Computed values

Zr₃PdPt₂In₂Ga (Amm2) / r2SCAN meta-GGA / magnitude of CQ(In): 90.2 MHz / frequency of the uppermost In NQR line: 13.7 MHz / zz component of the Ga electric-field-gradient tensor in its principal axis system: 1.70 ×10²¹ V/m² / Ga quadrupolar asymmetry parameter ηQ: 0.45 / magnitude of CQ(Ga): 7.04 MHz / frequency of the uppermost Ga NQR line: 3.63 MHz
Rb2Tl3GaBr6 (C2/m) / r2SCAN+rVV10 / volume per atom: 36.3 Å3/atom
Zr-Ir-Zn compound ZrIr₂Zn (Fm3̄m) / r2SCAN meta-GGA / CIELAB lightness L*: 75 / CIE a*: 17 / CIELAB yellow-blue coordinate b*: 2 / CIELAB chroma C*: 17
Tl2RaO2 (R-3m) / r2SCAN+rVV10 / density of states effective mass for electrons: 0.23 m₀ / conduction-band effective DOS at 300 K: 2.8e+18 cm⁻³ / energy distance from the lowest conduction band to the next: 2.94 eV / hole effective mass: 0.67 m₀ / hole density-of-states effective mass: 2.8 m₀ / VB effective density of states at 300 K: 1.2e+20 cm⁻³